Simulation summary

monoclinic HfO<sub>2</sub>(-111) with oxygen replaced by sulfur at 0.8 per nm², starting from the clean surface, recoil ejection of S from the surface, 8.819 eV primary knock-on atom S in the topmost position, 3 S–Hf bonds to the slab, directed along the normal toward vacuum, 1.31 nm² cell, 0 K, one simulation | r2SCAN molecular dynamics | restoring force F acting on the recoiling S atom at 91.91 fs: 0.34 eV/Å